DFT results

- Ga2BN2P in Imm2, -1% uniaxial strain along [001]: r²SCAN lattice constant a 3.216 Å, lattice constant b 9.346 Å, length of lattice vector c 4.626 Å, crystallographic density Dx 4.998 g/cm³, mean nearest-neighbor separation 1.789 Å, shortest P–neighbor distance in the first coordination shell 1.985 Å
- tetragonal ordered Ba₀.₇₅Ca₀.₂₅HN in No. 107: GGA-PBEsol (remark: doubtful: the cell and its end members may not have kept one structure) mixing enthalpy with respect to I4mm BaHN and I4mm CaHN 39.41 meV atom⁻¹
- orthorhombic ordered TiMo₀.₅W₀.₅Ge₂Si₂ in No. 21: GGA-PBEsol lowest Γ-point phonon frequency excluding acoustic modes (imaginary reported as negative) 113.7 cm⁻¹
- tetragonal Pt₃LaP in No. 99: OFR2 formation energy per atom -1.07 eV atom⁻¹
- orthorhombic Ir₂HfSc in No. 65: GGA-PBEsol electron-phonon resistivity at 300 K 12.4 μΩ cm
- tetragonal Ga₅FeHf in No. 123: GGA-PBEsol bulk modulus K 123 GPa
- rhombohedral SnCdPb₂Se₄ in No. 166: HSE lattice constant a 4.254 Å, length of lattice vector c 41.61 Å, crystallographic density Dx 7.343 g/cm³, mean nearest-neighbor separation 2.975 Å
- hexagonal RbBrF₂ in No. 194: DFT-LDA stiffness matrix element C44 -2.60 GPa
- tetragonal ordered KMg₀.₅Zn₀.₅As in No. 115: r²SCAN crystallographic density Dx 3.470 g/cm³, mean nearest-neighbor separation 2.893 Å, lattice constant a 4.412 Å, length of lattice vector c 7.811 Å, mean distance between the potassium site and the 13 closest atoms 3.591 Å
- rhombohedral cesium hexafluoroaurate (CsAuF₆) in No. 148, under biaxial strain of -1% in the (10-10) plane: GGA-PBEsol lowest Γ-point phonon frequency excluding acoustic modes (imaginary reported as negative) 50.74 cm⁻¹, mean electronic dielectric constant ε∞ 2.490, directionally averaged long-wavelength refractive index 1.578
- ZrSn3SSe7 in P3m1: optB88-vdW bulk modulus K 32 GPa
- trigonal ordered In₀.₂₅Al₀.₇₅P₀.₇₅Sb₀.₂₅ in No. 156: HSE mean atomic volume 23.8 Å³ per atom
- Al2WO6 in P-31m, -2.4% biaxial strain in the (0001) plane: GGA-PBEsol static relative permittivity 21.5
- rhombohedral ZrMgN₂ in No. 166, external pressure of 5 GPa: r²SCAN calculated bandgap energy 1.39 eV
- ScHfNO2 in I212121: MACE-MPA-0 (machine-learned potential) formation energy per atom -2.85 eV atom⁻¹
- tetragonal PdTa in No. 123: RPA@r2SCAN formation energy per atom -0.30 eV atom⁻¹
- tetragonal germanium carbide (GeC) in No. 136: GFN1-xTB (tight binding) relative energy E_rel (reference: R3m structure) 81.04 meV atom⁻¹
- N2SeS2O2 in C2/c, at 1 GPa: DD-RSH-CAM calculated direct gap Eg,dir 3.144 eV
- TaW2MoP4 in C2: HSE (remark: doubtful: it includes the strain energy of another functional's geometry) formation energy per atom -0.67 eV atom⁻¹
- trigonal Al₆P₂AsSb₃ in No. 156, cell parameters taken from Ga₆P₂AsSb₃: evGW0@r2SCAN calculated direct gap Eg,dir 1.400 eV
- Ca2MgSe3 in P-3m1: SevenNet-0 (machine-learned potential) stiffness matrix element C44 25.16 GPa, ν_VRH 0.305, longitudinal sound speed in the polycrystalline material 4.661 km s⁻¹, speed of sound (shear waves, polycrystal) 2.468 km s⁻¹, elastic Debye temperature θD 283.0 K
- orthorhombic ordered Ba₀.₅Sr₀.₅Al₂S₂Se₂ in No. 21, external pressure of 6 GPa: GGA-PBEsol lowest Γ-point phonon frequency excluding acoustic modes (imaginary reported as negative) 17.80 cm⁻¹, mean electronic dielectric constant ε∞ 5.745, directionally averaged long-wavelength refractive index 2.397
- tetragonal Cu₂MgGeTe₄ in No. 121, external pressure of 8 GPa: HSE calculated bandgap energy 1.06 eV
- LiNbO3-type magnesium titanate in No. 161, -0.5% [0001] uniaxial strain: rigid-ion Morse (force field) strain energy 0.209 meV atom⁻¹, stress along the uniaxial loading direction (positive for tension) -1.354 GPa
- CsRbCu4V2S8 in Pm: optPBE-vdW formation energy per atom -0.98 eV atom⁻¹
- rutile molybdenum dioxide in No. 136: PET-OMat-S (machine-learned potential) lowest Γ-point phonon frequency excluding acoustic modes (imaginary reported as negative) 167.3 cm⁻¹
- Ba3Sr3SSe3Te2 in Cm: r²SCAN orientationally averaged effective hole mass (harmonic average) 0.514 m_0, maximum phonon frequency at Γ (simulation cell) 186.8 cm⁻¹, mixing enthalpy with respect to C2/m Ba₆SSe₃Te₂ and C2/m Sr₆SSe₃Te₂ 5.913 meV atom⁻¹
- MnGaGe in P4/nmm, -2.4% biaxial strain in the (100) plane: r²SCAN length of lattice vector c 5.754 Å, crystallographic density Dx 7.148 g/cm³, mean nearest-neighbor separation 2.473 Å, shortest Ga–neighbor distance in the first coordination shell 2.440 Å, d_max from Ga to its first coordination shell 2.825 Å, strain along the (100) plane normal 1.331 % [lab value: unstrained MnGaGe (Cu2Sb type, P4/nmm): a = 3.963, c = 5.895 Å]
- 2H-zinc selenide, +0.5% [11-20] uniaxial strain: PBE0 calculated direct gap Eg,dir 3.079 eV [lab value: unstrained ZnSe (wurtzite, P63mc): band gap = 2.83 eV]
- trigonal AlAsSiS in No. 156: r2SCAN+D3(BJ) mean atomic volume 22.5 Å³ per atom
- Al4N3P in P-43m, at 8 GPa: r2SCAN+D3(BJ) (remark: doubtful: the gap is so narrow that the bands may be crossed or inverted) calculated bandgap energy 0.08 eV
- trigonal Sn₃Cu₂ in No. 164: HSE (remark: doubtful: it includes the strain energy of another functional's geometry) formation energy per atom 0.13 eV atom⁻¹